## K2OsO2Cl4 (I4/mmm, No. 139)
DFT (r2SCAN) results
theoretical VBM–CBM gap: 2.07 eV

## RbBiZnO3 (P2_1/m, No. 11)
hybrid DFT (HSE06) results
theoretical VBM–CBM gap: 3.36 eV

## CsNpSF2 (Cmcm, No. 63)
hybrid DFT (HSE06) results
theoretical VBM–CBM gap: 0.00 eV

## Ba4BiTe2Cl (I4/mmm, No. 139)
hybrid DFT (HSE06) results
theoretical VBM–CBM gap: 0.99 eV

## EuNiGeH2 (P6_3/mmc, No. 194)
hybrid DFT (HSE06) results
theoretical VBM–CBM gap: 0.00 eV

## Gd2GeO4(CO3) (P-1, No. 2)
hybrid DFT (HSE06) results
theoretical VBM–CBM gap: 6.13 eV

## Li2PbPdCl8 (P-1)
hybrid DFT (HSE06) results
theoretical VBM–CBM gap: 1.49 eV

## EuY2Te4 (P2/m)
hybrid DFT (HSE06) results
theoretical VBM–CBM gap: 0.83 eV

## BeAs2 (C2/c)
GW (G₀W₀@r²SCAN) results
theoretical VBM–CBM gap: 1.21 eV

## NiCo2S4 (Fd-3m, No. 227)
hybrid DFT (HSE06) results
theoretical VBM–CBM gap: 0.00 eV
experiment: band gap 0 eV (spinel, metallic, no gap)

## VPdPt (Imm2, No. 44)
DFT (r2SCAN) results
theoretical VBM–CBM gap: 0.00 eV

## Cu3Nb(PO4)4 (Pm, No. 6)
hybrid DFT (HSE06) results
theoretical VBM–CBM gap: 0.00 eV